Formula  Space group  Case  Functional  Result  measured
yttrium zinc antimonide (Y6ZnSb2)  P-62m  -  r2SCAN+rVV10  volume dependence of the magnetic moment, ∂ln m/∂ln V 0.28; bulk modulus (K) 62.5 GPa  -
GdAg3P2S8  C2/c  -  DFT (r2SCAN)  mean atoms-in-molecules (AIM) charge on Ag 0.48 e; mean atoms-in-molecules (AIM) charge on Gd 1.95 e; mean atoms-in-molecules (AIM) charge on P 1.55 e; mean atoms-in-molecules (AIM) charge on S -0.81 e  -
FePd5Au6  Immm  -  DFT (r2SCAN)  DOS at the Fermi level (SOC included) 0.51 per eV per atom  -
lithium calcium yttrium selenide (LiCa2YSe4)  P2/m  -  r2SCAN shifted to the HSE06 gap  static refractive index n(0) 2.35; ion-clamped dielectric constant 5.54; refractive index at 589 nm 2.50; long-wavelength refractive-index anisotropy 0.066; birefringence (λ = 589 nm) 0.084; lowest photon energy with direct absorption coefficient α_dir ≥ 1 μm⁻¹ 3.37 eV  -
Hf-Pd-Bi compound Hf3Pd12Bi  P4/mmm  -  DFT (r2SCAN)  nearest-neighbour Hf–Pd distance 2.76 angstrom; Pd–Pd nearest-neighbor distance 2.79 angstrom; nearest-neighbour Pd–Bi distance 2.83 angstrom  -
CaRhPdGe2  I-4m2  -  DFT (r2SCAN)  ħω_p 4.26 eV; root-mean-square Fermi velocity 4.92 ×10⁵ m/s; ρλ 14.1 ×10⁻¹⁶ Ω m²; minimum plasma frequency 4.20 eV; highest plasma frequency ωp in any direction 4.36 eV; best-axis ρλ 13.4 ×10⁻¹⁶ Ω m²  -
HI3O8  P21/c  -  r2SCAN+rVV10  K/μ 1.46; longitudinal acoustic velocity 3.47 km/s; vt 2.07 km/s; Debye velocity 2.29 km/s; Debye temperature 288 K; minimum lattice contribution to the thermal conductivity 0.75 W m⁻¹ K⁻¹  -
barium samarium iron oxide (Ba2Sm2Fe4O11)  Cmmm  -  r2SCAN+U  enthalpy of formation -2.61 eV/atom  -
lanthanum iridium silicide (La2IrSi)  P21/m  -  DFT (r2SCAN)  La 5d contribution to N(EF) in states per eV per La atom 0.91; La 4f contribution to N(EF) in states per eV per La atom 0.091; Ir 5d contribution to N(EF) in states per eV per Ir atom 0.39; Si 3p contribution to N(EF) in states per eV per Si atom 0.38  -
thallium europium molybdenum oxide (TlEuMo2O8)  P4/nnc  151Eu Mössbauer spectrum  DFT (r2SCAN)  Eu isomer shift δ (vs. EuF3) 1.0 mm/s  -
ZrPd7Al2  I4/mmm  -  DFT (r2SCAN)  ε2^inter(3 eV) 14; ε2^inter(5 eV) 7.3  -
ZrTaGa  Ima2  -  DFT (r2SCAN)  ε2^inter(0.5 eV) 49; ε2^inter(0.75 eV) 41; ε2^inter(1 eV) 37; ε2^inter(1.25 eV) 29; ε2^inter(1.5 eV) 23; ε2^inter(2 eV) 20  -
Ra2MgPoO6  Fm-3m  -  DFT (r2SCAN)  V/N 14.9 Å^3/atom  -
barium zirconium vanadium oxide (Ba4ZrV3O12)  C2  -  r2SCAN+U  K/μ 2.03; longitudinal acoustic velocity 5.84 km/s; vt 3.18 km/s; Debye velocity 3.55 km/s; Debye temperature 441 K; minimum lattice contribution to the thermal conductivity 1.2 W m⁻¹ K⁻¹  -
thulium silver telluride (TmAgTe2)  P-421m  -  r2SCAN+rVV10  modulus of elasticity in shear 24.9 GPa; E-modulus 64.2 GPa; Poisson's ratio 0.29; crystal density 7.80 g/cc; bulk modulus (K) 50.6 GPa; A^U 0.75  density = 7.78 g/cm³ (tetragonal, AgGdTe2 type, X-ray)
Lu-Ir compound Lu5Ir3  P63/mcm  -  DFT (r2SCAN)  Lu 5d contribution to N(EF) in states per eV per Lu atom 0.46; Lu 4f contribution to N(EF) in states per eV per Lu atom 0.003; Ir 5d contribution to N(EF) in states per eV per Ir atom 0.20  -
MgMnF5  P-1  -  r2SCAN+U  magnetic moment per atom 0.00 μ_B/atom  -
La4As2TeSe  P2/m  -  r2SCAN+rVV10  elastic constant C46 23.6 GPa  -
actinium copper iridium oxide (AcCuIrO5)  P-1  -  DFT (r2SCAN)  Cu spin moment magnitude (with SOC) 0.49 μ_B; Ir spin moment magnitude (with SOC) 0.66 μ_B  -
yttrium tungsten oxide (Y2W2O9)  P21/c  -  hybrid DFT (HSE06)  calculated minimum direct band gap 4.69 eV; calculated band-gap energy (incl. SOC) 4.67 eV; calculated minimum direct band gap with spin-orbit coupling 4.67 eV  -
titanium gallium silicide (Ti4GaSi7)  I-4m2  -  DFT (r2SCAN)  real part of the dielectric function at 633 nm 14; absorptive part ε2 of the complex permittivity for 633 nm light 27  -
Sr2Zn2Bi3  Cmcm  -  r2SCAN+rVV10  ε2^inter(3 eV) 17; ε2^inter(5 eV) 6.2  -
barium neptunium molybdenum oxide (Ba2NpMoO6)  I4/m  -  hybrid DFT (HSE06)  calculated minimum direct band gap 1.53 eV  -
Ca2Rh4ZnGe3  P-4m2  -  DFT (r2SCAN)  mean atoms-in-molecules (AIM) charge on Ca 1.44 e; mean atoms-in-molecules (AIM) charge on Rh -0.82 e; mean atoms-in-molecules (AIM) charge on Zn 0.26 e; mean atoms-in-molecules (AIM) charge on Ge 0.05 e  -
orthorhombic MnFeP  -  -  DFT (r2SCAN)  principal EFG component Vzz at the Mn site -2.06 ×10²¹ V/m²; manganese electric field gradient (EFG) asymmetry parameter 0.37; unsigned quadrupole coupling constant (QCC) of Mn 16.5 MHz; max. NQR freq. (Mn) 4.81 MHz; principal EFG component Vzz at the Fe site 1.48 ×10²¹ V/m²; iron electric field gradient (EFG) asymmetry parameter 0.49  -
sodium neptunium vanadium nitride (Na3Np2VN6)  C2/m  -  DFT (r2SCAN)  principal EFG component Vzz at the V site 4.42 ×10²¹ V/m²; vanadium electric field gradient (EFG) asymmetry parameter 0.07; unsigned quadrupole coupling constant (QCC) of V 5.56 MHz; max. NQR freq. (V) 1.19 MHz  -
cubic Ca4Al6O12(SO4)  -  -  hybrid DFT (HSE06)  calculated band gap 5.83 eV  -
C17H15BrO3  P-1  -  hybrid DFT (HSE06)  calculated minimum direct band gap 2.57 eV; calculated band-gap energy (incl. SOC) 2.55 eV  -
La-Cu-Sn compound LaCu2Sn  Pmmn  -  DFT (r2SCAN)  elastic constant C11 150 GPa; elastic constant C12 56.7 GPa; elastic constant C13 60.7 GPa; elastic constant C22 117 GPa; elastic constant C23 59.4 GPa; elastic constant C33 93.3 GPa  -
Cs2UBr2F4  Immm  -  hybrid DFT (HSE06)  calculated band gap 3.73 eV  -
Hf-Cr-Rh compound Hf2CrRh  P4/mmm  -  DFT (r2SCAN)  bulk modulus 161 GPa  -
C28H40N2  P-1  -  r2SCAN + spin-orbit coupling  spin splitting ΔEVB 0.00 meV; coefficient α of the SOC-induced valence-band spin splitting 0.00 eV Å; spin splitting of the conduction band 0.00 meV; CB spin-splitting coefficient α 0.00 eV Å  -